Within r2SCAN, Sc2NiGe2 (space group P4/mbm, tetragonal) is found to have a mean Bader atomic volume of scandium of 11.6 Å^3, a mean Bader atomic volume of nickel of 18.0 Å^3 and a mean Bader atomic volume of germanium of 21.4 Å^3. Within r2SCAN, Sr2Zr7O16 (space group R-3, rhombohedral) is found to have a me* (∥ ab) of 7.0 mₑ and a me*[001] of 1.8 mₑ.